First-principles data

the reaction CCHCHCCHC* → CCHCHC* + CHC* on Rh(111) | rev-vdW-DF2 | C–C distance at the transition state (breaking bond) 1.95 Å | magnitude of the TS imaginary frequency with the slab atoms held fixed 369 1/cm | net Bader charge of the adsorbate at the transition state -0.94 e | ΔZPE‡ (forward) -0.10 eV
C6* chain formation from the C6* ring on ruthenium (101̄5), chain-C6: a chain of bare carbon atoms, ring-C6: a ring of bare carbon atoms | rev-vdW-DF2 | C–C distance at the transition state (breaking bond) 1.91 Å | magnitude of the TS imaginary frequency with the slab atoms held fixed 510 1/cm | net Bader charge of the adsorbate at the transition state -1.72 e | ΔZPE‡ (forward) -0.06 eV